We ran PBEsol on r2SCAN geometries on the antiphase domain boundary on (110) in zinc telluride (ZnTe) (space group F-43m, cubic) (laterally shifted from the ideal geometry, p = 10×10²⁰ cm⁻³) (remark: not checked against measurements) and found that its fault energy is 899 mJ/m².
When HBr on clean Mo(110) (coverage 0.89 per nm², reacted: split into Br (on Mo) and H (on Mo), 1 Br-H bond opened) is calculated with vdW-DF2 (remark: the same calculation in r2SCAN+rVV10 missed its lab check; other products may be lower), the reactive adsorption energy from the gas (negative if exothermic) is -2.61 eV.